First-principles data

compound	symmetry	case	theory	remark	ω_max(Γ) [cm⁻¹]	experimental value
AgAlTe2	P3m1	-	DFT-PBEsol	without LO-TO splitting	288	-
trigonal ordered Sn0.75Ge0.25S0.5Se1.5	P3m1	[1-100] axis strained by +2.4%, remaining dimensions unchanged	r2SCAN+D3(BJ)	without LO-TO splitting	324	-
RbBiS2	R-3m	-	DFT-PBEsol	without LO-TO splitting	250	-
tetragonal LaMo2Si2C	P4/mmm	+1.6% uniaxial deformation along [110]	DFT-PBEsol	without LO-TO splitting	537	-
orthorhombic Zr2NiSb	Amm2	-	MACE-MPA-0 (machine-learned potential)	without LO-TO splitting	212	-
orthorhombic ordered Ba0.75Ca0.25Te	Cmmm	-2% (001) biaxial strain	DFT-r2SCAN	without LO-TO splitting	155	-
ScPtCo2	P4/mmm	at 10 GPa	DFT-r2SCAN	without LO-TO splitting	304	-
tetragonal MoAs	P4/nmm	-	DFT-r2SCAN	without LO-TO splitting	262	-
monoclinic ordered Hg0.5Zn0.5SnTe2	C2/m	-	DFT-r2SCAN	without LO-TO splitting	132	-
monoclinic Ag2ZnSiS3Se	Cm	-	DFT-HSE06	without LO-TO splitting	508	-
cubic Sr2AuP	Fm-3m	-	DFT-r2SCAN	without LO-TO splitting	152	-
orthorhombic Pb3SnS4	Amm2	-	r2SCAN+rVV10	without LO-TO splitting	265	-
wurtzite BeO	-	-	DFT-r2SCAN	without LO-TO splitting	897	highest zone-centre phonon = 1097 cm⁻¹ (bromellite, Raman)
tetragonal Ta2V5	I4/mmm	using the Ta2Nb5 cell parameters	DFT-r2SCAN	without LO-TO splitting	177	-
trigonal BaHfV2O8	P-3m1	-	DFT-PBEsol	without LO-TO splitting	974	-
In2Ga2As3Sb	P3m1	+1.6% uniaxial strain along [1-100], other dimensions held	DFT-r2SCAN	without LO-TO splitting	248	-